First-principles data

vacuum-separated HfO2 (110) slab containing 4 cation planes and constructed from the tetragonal structure (space group P42/nmc), 2 adsorbed H2O per face per 26 Å² surface unit cell, indices based on a 3.6 × 3.6 × 5.2 Å unit cell by LDA on r2SCAN+rVV10 geometries (remark: the same calculation in r2SCAN+rVV10 missed its lab check; the bare film was held to its symmetry) -> mean H2O uptake energy per molecule, relative to the adsorbate-free film (negative if downhill) -2.551 eV
a free-standing (011) film of 8 cation layers cut from polar orthorhombic (Pca21) Hf0.5Zr0.5O2, polar axis c, Hf and Zr in alternate planes, with 1 × (O replaced by N on the positive face and O replaced by F on the negative face) per 37 Å² cell by PBEsol on r2SCAN+rVV10 geometries (remark: not checked against measurements; rough, as the bare film leaves this phase) -> energy change from the bare film (per pair of charges put on the faces, taking up HF and NH3 and giving off H2O, negative if favorable) 1.780 eV